HSE06 gives rutile nickelous fluoride (+1.6% isotropic strain within the (001) plane) a net magnetic moment μ of 0.00 μ_B/atom.